First-principles data

[Ti(H2O)6]3+ (solvent: water), octahedral, spin multiplicity 2 / ωB97M-V/SMD//B3LYP-D4 with no outer waters / Wiberg bond order between Ti and coordinated water 0.42